First-principles data

| Compound | Space group | Theory | Result |
|---|---|---|---|
| Ag2Cd2In2TeSe5 | P1 | PET-OMat-S (machine-learned potential) | shear modulus (Hill average) 13.45 GPa; Young's modulus (Hill average) 36.42 GPa; Poisson's ratio (Hill average) 0.354; longitudinal speed of sound in a polycrystal 3.309 km/s; transverse speed of sound in a polycrystal 1.572 km/s; elastic Debye temperature 168.8 K |
| wolframite-type GaTaO4 | P2/c, no. 13 | PBEsol | shear modulus (Hill average) 89.14 GPa; Young's modulus (Hill average) 234.6 GPa; Poisson's ratio (Hill average) 0.316; longitudinal speed of sound in a polycrystal 6.350 km/s; transverse speed of sound in a polycrystal 3.295 km/s |
| BiTeF | P3m1, no. 156 | SevenNet-l3i5+D3(BJ) (machine-learned potential) | shear modulus (Hill average) 14.03 GPa; Young's modulus (Hill average) 37.46 GPa; elastic constant C11 91.37 GPa; elastic constant C12 48.70 GPa; elastic constant C13 32.39 GPa; elastic constant C33 27.56 GPa |
| NaScCuAgCl6 | R3 | MACE-MPA-0 (machine-learned potential) | shear modulus (Hill average) 9.50 GPa; Young's modulus (Hill average) 25.29 GPa; elastic constant C11 42.13 GPa; elastic constant C12 19.56 GPa; elastic constant C13 16.80 GPa; elastic constant C33 35.01 GPa |
| Ti-W compound Ti2W7 | P-3m1, no. 164 | MACE-MPA-0 (machine-learned potential) | shear modulus (Hill average) 119.5 GPa; Young's modulus (Hill average) 315.8 GPa; elastic constant C11 445.6 GPa; elastic constant C12 207.9 GPa; elastic constant C13 225.1 GPa; elastic constant C33 454.9 GPa |
| Ca4GeS5 | I4, no. 79 | PET-OMAD-S (machine-learned potential) | shear modulus (Hill average) 37.02 GPa; Young's modulus (Hill average) 91.31 GPa; elastic constant C11 125.1 GPa; elastic constant C12 29.42 GPa; elastic constant C13 19.41 GPa; elastic constant C33 126.9 GPa |
| Ca-La-Pt-Zn compound CaLaPt2Zn2 | P-3m1, no. 164 | MACE-MPA-0 (machine-learned potential) | shear modulus (Hill average) 20.25 GPa; Young's modulus (Hill average) 54.68 GPa; elastic constant C11 113.0 GPa; elastic constant C12 84.05 GPa; elastic constant C13 37.99 GPa; elastic constant C33 60.31 GPa |
| Y2AlGaO4S2 | I4mm, no. 107 | BEEF-vdW | shear modulus (Hill average) 60.10 GPa; Young's modulus (Hill average) 152.0 GPa; highest zone-centre vibration of the computed cell 648.0 cm⁻¹; energy of mixing from YAlO2S and YGaO2S in the P4mm structure 2.323 meV/atom; Poisson's ratio (Hill average) 0.265; longitudinal speed of sound in a polycrystal 6.587 km/s |
| In3P2As | I-4m2, no. 119 | MACE-MPA-0 (machine-learned potential) | shear modulus (Hill average) 26.14 GPa; Young's modulus (Hill average) 69.01 GPa; elastic constant C11 105.0 GPa; elastic constant C12 33.53 GPa; elastic constant C13 52.74 GPa; elastic constant C33 86.81 GPa |
| In3GaTeSe2S | Pm, no. 6 | PET-MAD-S 1.6 (machine-learned potential) | shear modulus (Hill average) 17.52 GPa; Young's modulus (Hill average) 42.83 GPa; highest zone-centre vibration of the computed cell 315.8 cm⁻¹; energy of mixing from In3GaTeS3 and In3GaTeSe3 in the Pm structure 0.485 meV/atom; Poisson's ratio (Hill average) 0.222; longitudinal speed of sound in a polycrystal 2.970 km/s |
| In2Ga2AlSb5 | R3m | PET-OMAD-S (machine-learned potential) | shear modulus (Hill average) 23.04 GPa; Young's modulus (Hill average) 58.71 GPa; elastic constant C11 77.50 GPa; elastic constant C12 26.57 GPa; elastic constant C13 23.87 GPa; elastic constant C33 87.01 GPa |
| NbV3Fe4Sb4 (niobium vanadium iron antimonide) | P-43m, no. 215 | PET-OMat-S (machine-learned potential) | shear modulus (Hill average) 63.90 GPa; Young's modulus (Hill average) 165.6 GPa; highest zone-centre vibration of the computed cell 335.1 cm⁻¹; energy of mixing from NbFeSb and VFeSb in the F-43m structure 8.494 meV/atom; Poisson's ratio (Hill average) 0.296; longitudinal speed of sound in a polycrystal 5.263 km/s |